Calculated properties

tetragonal (P42/nmc) HfO2 with Lu on 6.25% of the cation sites and compensating vacancies on 1.56% of the O sites, clamped to the polar phase's (001) plane at +2% biaxial strain, in its own lowest orientation, one quasi-random Hf30Lu2O63 cell by r²SCAN+rVV10 (remark: the tetragonal cell is distorted, and is tetragonal only on average) -> effective coordination number (ECN) of Lu 7.2, mean bond length of lutetium atoms 2.293 Å, effective coordination number (ECN) of Hf 6.2, mean bond length of hafnium atoms 2.117 Å, effective coordination number (ECN) of O 3.2, mean bond length of oxygen atoms 2.125 Å
lutetium-doped Hf0.5Zr0.5O2, antipolar orthorhombic phase (Pbca), 6.25% of cation sites doped, 1.56% of oxygen sites vacant as compensation, Hf15Zr15Lu2O63 SQS supercell, one configuration, matched to the polar phase's (111) plane at +2% biaxial strain, own lowest-energy orientation by r²SCAN+rVV10 -> effective coordination number (ECN) of Lu 6.4, mean bond length of lutetium atoms 2.236 Å, effective coordination number (ECN) of Hf 6.7, mean bond length of hafnium atoms 2.145 Å, effective coordination number (ECN) of Zr 6.7, mean bond length of zirconium atoms 2.158 Å